DFT results

trigonal MoO6SrTe in P312, no. 149 | DFT-PBEsol | ΔHf -2.0 eV atom⁻¹
tetragonal CuGe8Hf4Ni3 in I-42m, no. 121 | PET-OMat-S (machine-learned potential) | ΔHf -0.5 eV atom⁻¹
orthorhombic AuCu3Mg6 in Amm2, no. 38 | DFT-r2SCAN | ΔHf -0.2 eV atom⁻¹
monoclinic BiNbO6Sr2 in C2/m, no. 12 | DFT-r2SCAN | ΔHf -2.7 eV atom⁻¹
rhombohedral Cl2HK in R-3m, no. 166 | r2SCAN+rVV10 | ΔHf -1.4 eV atom⁻¹
cubic NPtV3 in Pm-3m, no. 221 | DFT-HSE06 | ΔHf -0.9 eV atom⁻¹
orthorhombic Ag5F2O4P in Amm2, no. 38 | DFT-r2SCAN | ΔHf -1.2 eV atom⁻¹
monoclinic AlIn3N3Sb in Pm, no. 6 | optPBE-vdW (remark: doubtful: it includes the strain energy of another functional's geometry) | ΔHf -0.1 eV atom⁻¹
tetragonal Fe5GaV4 in P4/mmm, no. 123 | WC | ΔHf -0.2 eV atom⁻¹
rhombohedral Al2In3Sb5 in R3m, no. 160 | PET-OMat-S (machine-learned potential) | ΔHf -0.1 eV atom⁻¹
rhombohedral Al3B2P5 in R3m, no. 160 | DFT-r2SCAN | ΔHf -0.4 eV atom⁻¹
rhombohedral KLiPTl in R3m, no. 160 | DFT (LDA) | ΔHf -0.4 eV atom⁻¹
AsTe in Cmcm | rev-vdW-DF2 (remark: doubtful: two programs disagree under rev-vdW-DF2) | ΔHf 0.1 eV atom⁻¹
tetragonal Cu2MoSe4 in I-42m, no. 121 | DFT-r2SCAN (remark: doubtful: it includes the strain energy of another functional's geometry) | ΔHf -0.4 eV atom⁻¹
tetragonal Fe2Ni5V in I4/mmm, no. 139 | PET-OMat-S (machine-learned potential) | ΔHf -0.1 eV atom⁻¹
tetragonal CoPt5Si3 in I-4m2, no. 119 | rev-vdW-DF2 (remark: doubtful: it includes the strain energy of another functional's geometry) | ΔHf -0.6 eV atom⁻¹